Computed values

Si2Se (space group Cmcm) by r2SCAN, for its lowest face => E_surf 0.04 J/m2, surface IP 4.86 eV
(001) WPd7 surface (space group I4/mmm) by r²SCAN => E_surf 1.59 J/m2